Computed values

With PW91, we obtain for a free-standing 2D crystal of ordered Sn0.5Ge0.5Bi2Te4 a hole mass (harmonic mean over directions) of 0.548 m_e.

With DFT (LDA), we obtain for AgCu3O2 (Cmce) (-1% biaxial strain in the (001) plane) a hole mass (harmonic mean over directions) of 0.313 m_e and an energy relative to the unstrained cell of 0.509 meV/atom.

Calculations on monoclinic ordered Mg0.2Zn0.8O (C2/m) (-1% biaxial strain in the (001) plane) with DFT-PBEsol (remark: doubtful) yield a hole mass (harmonic mean over directions) of 0.865 m_e.

With DFT (LDA), we obtain for rhombohedral GaInZn3O6 (R3m) (+2% uniaxial strain along [0001]) a hole mass (harmonic mean over directions) of 0.809 m_e.

Calculations on triclinic InScSiGeO7 (P1) (-2.4% biaxial strain in the (001) plane) with DFT-PBEsol yield a hole mass (harmonic mean over directions) of 1.845 m_e, an energy relative to the unstrained cell of 9.542 meV/atom and a mean in-plane stress, positive in tension of -5.279 GPa.

Calculations on w-AlN (+2% uniaxial strain along [0001]) with DFT-PBEsol yield a hole mass (harmonic mean over directions) of 0.734 m_e, an energy relative to the unstrained cell of 4.136 meV/atom and a uniaxial stress, positive in tension of 6.495 GPa.

Calculations on monoclinic MnCdS2 (Cm) with DFT-PBEsol yield a hole mass (harmonic mean over directions) of 0.262 m_e and a largest spin moment on one atom of 4.267 μB.

Calculations on rhombohedral Sb2FeGaO6 (R3) (-3% biaxial strain in the (0001) plane) with WC (remark: doubtful: the k-points may have missed a band edge, or a crossing of bands) yield a hole mass (harmonic mean over directions) of 1.882 m_e.